PBEsol on HSE06 geometries predicts that Ca_Al-Mg_Al in α-aluminum(III) oxide (R-3c) (q = -1, S = 1/2, approximately C1 symmetry) has an integrated spin density summed over all Al sites of 0.00 electrons, an integrated spin density summed over all Ca sites of 0.02 electrons, an integrated spin density summed over all Mg sites of 0.00 electrons and an integrated spin density summed over all O sites of 0.99 electrons.